Simulation summary

Task: estimate the DFT (r2SCAN) result for Sr3GeO5 (P-43m).
Answer: nearest neighbours (Ge–O) 1.75 Å and nearest neighbours (Sr–O) 2.53 Å

Task: estimate the DFT (r2SCAN) result for Pd6InSn (P4/mmm).
Answer: nearest neighbours (Pd–Pd) 2.82 Å, nearest neighbours (Pd–Sn) 2.82 Å and nearest neighbours (Pd–In) 2.83 Å

Task: estimate the DFT (r2SCAN) result for MoPd6Ga (P4/mmm).
Answer: nearest neighbours (Mo–Pd) 2.74 Å, nearest neighbours (Pd–Pd) 2.74 Å and nearest neighbours (Pd–Ga) 2.76 Å

Q: What does DFT (r2SCAN) give for LaPt3Ga5 (Pnma, no. 62)?
A: The nearest neighbours (Pt–Ga) is 2.50 Å and the nearest neighbours (La–Ga) is 3.26 Å.